DFT results

intermediate complex in the ligand exchange Ti(CH3)3Br + Al(CH3)3 → Ti(CH3)4 + Al(CH3)2Br in the gas phase, singlet, with both the old and the new bonds, off the path; ωB97X-D3(BJ); distance between the Ti and Br atoms whose bond is broken in the reaction: 2.66 Å; Mayer bond order of the Ti–Br bond broken in the reaction: 0.55; distance between the Al and C atoms whose bond is broken in the reaction: 2.04 Å; Mayer bond order of the Al–C bond broken in the reaction: 0.74; Ti-C bond distance (bond that forms during the reaction): 2.48 Å; Mayer bond order of the Ti–C bond formed in the reaction: 0.43